Computed values

* tetragonal Mg4Y3Ca in P4/mmm: r2SCAN avg. Bader vol. (Ca) 16.8 Å3, avg. Bader vol. (Y) 25.2 Å3, avg. Bader vol. (Mg) 34.0 Å3
* tetragonal AlMg2Y in P4/mmm: r2SCAN avg. Bader vol. (Y) 19.3 Å3, avg. Bader vol. (Mg) 15.2 Å3, avg. Bader vol. (Al) 42.0 Å3
* orthorhombic Ga6Ni5 in Immm: r2SCAN avg. Bader vol. (Ni) 12.3 Å3, avg. Bader vol. (Ga) 12.9 Å3
* Ni2CrSe4 in P-1: r2SCAN avg. Bader vol. (Ni) 11.3 Å3, avg. Bader vol. (Cr) 10.5 Å3, avg. Bader vol. (Se) 23.7 Å3
* triclinic C22H12N6NiS4 in P-1: r²SCAN+rVV10 avg. Bader vol. (Ni) 13.3 Å3, avg. Bader vol. (C) 9.9 Å3, avg. Bader vol. (N) 18.9 Å3, avg. Bader vol. (H) 5.6 Å3, avg. Bader vol. (S) 27.3 Å3
* Sc4Ti2Si3N3 in C2/c: r2SCAN avg. Bader vol. (Sc) 10.2 Å3, avg. Bader vol. (Ti) 9.4 Å3, avg. Bader vol. (Si) 23.3 Å3, avg. Bader vol. (N) 13.2 Å3
* monoclinic AgBa3O in C2/m: r²SCAN+rVV10 avg. Bader vol. (Ba) 36.9 Å3, avg. Bader vol. (Ag) 57.0 Å3, avg. Bader vol. (O) 20.1 Å3
* tetragonal ordered Ba0.5Sr0.5Te2 in P4/nbm: r²SCAN+rVV10 avg. Bader vol. (Ba) 28.4 Å3, avg. Bader vol. (Sr) 20.2 Å3, avg. Bader vol. (Te) 42.5 Å3